Computed values

We ran transition-state theory on HSE06-D3(BJ)//r2SCAN+rVV10 on the reaction O-Sb(NMe2)2* + H2S → O-Sb(NMe2)(SH)* + HNMe2 (co-reactant's ligand exchange; following O-H* + Sb(NMe2)3 → O-Sb(NMe2)2* + HNMe2; the grafted Sb is bonded to one O of the surface) on α-cristobalite SiO₂(101) terminated by 4.9 non-geminal single silanol groups per nm² (1.63 nm² cell) (remark: r2SCAN+rVV10 missed its lab check on barriers) and found that its log10 of the rate of crossing the barrier in s⁻¹ (from the gas at 1 Torr, per free site, 100 °C) is 2.6, its log10 of the rate of crossing the barrier in s⁻¹ (from the gas at 1 Torr, per free site, 200 °C) is 2.4, its log10 of the rate of crossing the barrier in s⁻¹ (from the gas at 1 Torr, per free site, 300 °C) is 2.3, its log10 of the rate of crossing the barrier in s⁻¹ (from the gas at 1 Torr, per free site, 400 °C) is 2.3, its log10 of the rate constant of crossing the barrier in s⁻¹ (from the adsorbed state, 100 °C) is 7.0 and its log10 of the rate constant of crossing the barrier in s⁻¹ (from the adsorbed state, 200 °C) is 8.0.
We ran HSE06 on the (Sn_Si–Nᵢ) defect complex in silicon (Si) (net spin 1 μB at charge 0 and 0 μB at charge -1, in a metastable form at charge 0) (remark: such energies were too low in their lab check) and found that its vertical photoionization energy (electron release from charge -1) is 0.35 eV and its vertical emission energy if radiative (hole capture at charge -1) is 0.79 eV.
We ran HSE06 on the (Ti_Hf–Zr_Hf) defect complex in monoclinic hafnia (charge +1, spin 1/2, about C1 symmetry, nucleus: O with 1 Ti at 1.88 Å and 2 Hf at 2.16 to 2.21 Å, 2.59 Å from the atom with the most spin) and found that its principal ¹⁷O hyperfine value (smallest in size) is 0.37 MHz, its principal ¹⁷O hyperfine value (middle in size) is -0.48 MHz, its principal ¹⁷O hyperfine value (largest in size) is -44.9 MHz and its core-polarization part of the isotropic ¹⁷O hyperfine coupling is 13.0 MHz.
When H transfer to the surface, SiH₂OC(CH₃)(CHC(CH₃)(O))* → SiHOC(CH₃)(CHC(CH₃)(O))* + H*, on Rh(100) is calculated with harmonic transition-state theory on optB88-vdW//rev-vdW-DF2 (remark: the same calculation in rev-vdW-DF2 missed its lab check on barriers), the log10 of the forward rate constant in s⁻¹ (200 °C) is 10.1, the log10 of the forward rate constant in s⁻¹ (300 °C) is 10.7, the log10 of the forward rate constant in s⁻¹ (400 °C) is 11.1 and the log10 of the backward rate constant in s⁻¹ (300 °C, per site at unit coverages) is 2.6.
We ran rev-vdW-DF2 on dissociation of adsorbed SiH₃OC(CH₃)(CHC(CH₃)(O)) into acac* and SiH₃* on Pt(111) (acac: acetylacetonate) (remark: this method missed its lab check; a lower, chelated state may have been missed; the path may rise further; it probably has a faster way to split; only an estimate, as no saddle converged; further bonds break past the saddle) and found that its activation barrier from the adsorbed reactant is 0.01 eV.
When an O atom (bonded to 3 In; 3.06 Å from the defect) at interstitial H (charge -1; as a hydroxyl; nearest metals Zn at 2.6 Å, In at 2.6 Å, In at 2.9 Å, In at 2.9 Å and In at 3.0 Å) in amorphous multicomponent oxide with In, Ga and Zn cations in a mole ratio of 2:1:2 is calculated with LAK on r2SCAN geometries (remark: such values missed their lab check; a learned potential made the glass; it may ionize in a larger cell; metals trap two of the electrons, and in HSE06 such forms are almost never as stable as charge +1), the quadrupole coupling C_Q of ¹⁷O is 5.04 MHz.
When (CH₃)₂NNH₂* → CH₃N(CH₂)NH₂* + H* on Ru(0001) precovered with 11.8 F/nm² (1.02 nm² cell) is calculated with rev-vdW-DF2 (remark: this method missed its lab check on clean surfaces' barriers; the barrier may be too high, as the path starts above the reactants' lowest state; any barrier to entering the layer is left out), the energy of the transition state relative to the gas-phase reactant is -1.37 eV.
We ran HSE06 on He migration by the interstitial mechanism in theta-Al2O3 (C2/m) (path: the lowest for long-range travel along one line, charge 0) (remark: not checked against measurements) and found that its migration barrier is 0.81 eV, its migration volume (positive if pressure raises the barrier) is 2.3 Å³, its slope of the migration barrier with tensile biaxial strain in the (001) plane is -65 meV/% and its slope of the migration barrier with tensile strain under uniaxial stress along [100] is -21 meV/%.